{"compound": "zinc blende Zn0.67Mg0.33O with Si on 4.17% of the cation sites and compensating vacancies on 4.17% of the cation sites", "system": "stress-free, one quasi-random Zn28Mg16Si2O48 cell", "method": "HSE06 on r2SCAN+rVV10 geometries", "remark": "this method missed its lab check", "calculated band gap (counting any defect levels) [eV]": 2.8}